Computed values

| Formula | Space group | Theory | Result |
|---|---|---|---|
| Ta4Fe7Si6 | Im-3m | r2SCAN | electric field gradient V_zz at Ta 44.0 ×10²¹ V/m²; EFG asymmetry parameter η at the Ta site 0.01; absolute value of eQV_zz/h at the tantalum nucleus 3371 MHz; highest nuclear quadrupole resonance frequency of tantalum 722 MHz; electric field gradient V_zz at Si 1.71 ×10²¹ V/m²; EFG asymmetry parameter η at the Si site 0.00 |
| RbK₂BAs₂ | C2/c | r2SCAN+rVV10 | electric field gradient V_zz at As -2.43 ×10²¹ V/m²; EFG asymmetry parameter η at the As site 0.13; absolute value of eQV_zz/h at the arsenic nucleus 18.3 MHz; highest nuclear quadrupole resonance frequency of arsenic 9.18 MHz |
| ordered BeSnAs₀.₅P₁.₅ | C2 | r2SCAN | electric field gradient V_zz at Be 0.108 ×10²¹ V/m²; EFG asymmetry parameter η at the Be site 0.65; absolute value of eQV_zz/h at the beryllium nucleus 0.138 MHz; highest nuclear quadrupole resonance frequency of beryllium 0.074 MHz; electric field gradient V_zz at Sn 1.44 ×10²¹ V/m²; EFG asymmetry parameter η at the Sn site 0.83 |
| LaYInSn | Amm2 | r2SCAN | electric field gradient V_zz at In -11.1 ×10²¹ V/m²; EFG asymmetry parameter η at the In site 0.69; absolute value of eQV_zz/h at the indium nucleus 206 MHz; highest nuclear quadrupole resonance frequency of indium 33.0 MHz; electric field gradient V_zz at Sn -8.24 ×10²¹ V/m²; EFG asymmetry parameter η at the Sn site 0.74 |
| SrAlBi | Pnma | r2SCAN+rVV10 | electric field gradient V_zz at Sr 3.54 ×10²¹ V/m²; EFG asymmetry parameter η at the Sr site 0.22; absolute value of eQV_zz/h at the strontium nucleus 26.1 MHz; highest nuclear quadrupole resonance frequency of strontium 4.34 MHz; electric field gradient V_zz at Al 2.82 ×10²¹ V/m²; EFG asymmetry parameter η at the Al site 0.97 |
| LaPd₄ZnAl₂ | R3̄m | r2SCAN | electric field gradient V_zz at La -12.4 ×10²¹ V/m²; EFG asymmetry parameter η at the La site 0.00; absolute value of eQV_zz/h at the lanthanum nucleus 61.8 MHz; highest nuclear quadrupole resonance frequency of lanthanum 13.2 MHz; electric field gradient V_zz at Zn 0.83 ×10²¹ V/m²; EFG asymmetry parameter η at the Zn site 0.00 |
| MgPd₅S | P4/mmm | r2SCAN | electric field gradient V_zz at Mg -0.04 ×10²¹ V/m²; EFG asymmetry parameter η at the Mg site 0.00; absolute value of eQV_zz/h at the magnesium nucleus 0.214 MHz; highest nuclear quadrupole resonance frequency of magnesium 0.064 MHz; electric field gradient V_zz at S 0.64 ×10²¹ V/m²; EFG asymmetry parameter η at the S site 0.00 |
| Ti₄In₂CN | P3̄m1 | r2SCAN | electric field gradient V_zz at In -23.3 ×10²¹ V/m²; EFG asymmetry parameter η at the In site 0.00; absolute value of eQV_zz/h at the indium nucleus 435 MHz; highest nuclear quadrupole resonance frequency of indium 72.4 MHz; electric field gradient V_zz at C 0.21 ×10²¹ V/m²; EFG asymmetry parameter η at the C site 0.00 |
| LaScSi | I4/mmm | r2SCAN | electric field gradient V_zz at La 1.36 ×10²¹ V/m²; EFG asymmetry parameter η at the La site 0.00; absolute value of eQV_zz/h at the lanthanum nucleus 6.78 MHz; highest nuclear quadrupole resonance frequency of lanthanum 1.45 MHz; electric field gradient V_zz at Sc 1.94 ×10²¹ V/m²; EFG asymmetry parameter η at the Sc site 0.31 |
| Zr6ZnIn5 | Cmmm | r2SCAN | electric field gradient V_zz at Zn -5.56 ×10²¹ V/m²; EFG asymmetry parameter η at the Zn site 0.02; absolute value of eQV_zz/h at the zinc nucleus 16.4 MHz; highest nuclear quadrupole resonance frequency of zinc 4.92 MHz |
| Cs₂BeHfS₄ | Fddd | r2SCAN+rVV10 | electric field gradient V_zz at Cs 6.76 ×10²¹ V/m²; EFG asymmetry parameter η at the Cs site 0.82; absolute value of eQV_zz/h at the cesium nucleus 0.561 MHz; highest nuclear quadrupole resonance frequency of cesium 0.112 MHz; electric field gradient V_zz at Be -0.066 ×10²¹ V/m²; EFG asymmetry parameter η at the Be site 0.02 |
| TlCuPaTe₄ | P2₁/m | r2SCAN+rVV10 | electric field gradient V_zz at Tl -8.36 ×10²¹ V/m²; EFG asymmetry parameter η at the Tl site 0.53; electric field gradient V_zz at Cu -3.12 ×10²¹ V/m²; EFG asymmetry parameter η at the Cu site 0.36; absolute value of eQV_zz/h at the copper nucleus 16.6 MHz; highest nuclear quadrupole resonance frequency of copper 8.46 MHz |